Calculated properties

Task: estimate the DFT-r2SCAN result for a complex of B at the C position and S at the C position in 4H-silicon carbide (4H structure, net charge +1, Cs-symmetric geometry).
Answer: average B–Si bond length over 4 bonds to the defect B 1.902 Å and net μ$_{spin}$ 0 Bohr magnetons